{"compound": "Al in place of Hf paired with a vacancy of O at the 180° domain wall on (010) in polar orthorhombic (Pca21) HfO2", "system": "with the tetragonal pattern kept and the polar layers in register, charge +1, defect at (0, 0, 0) and (-0.25, -0.25, -0.25) of the non-polar parent's cell, 3-fold O site, one defect per 53 Å² of wall", "method": "LDA on r2SCAN+rVV10 geometries", "remark": "not checked against measurements; the defect partly reverses its neighbours; the wall slides freely from some places; uncorrected for its images' field, which can attract the wall", "binding energy to the wall (positive if they attract) [eV]": 1.001}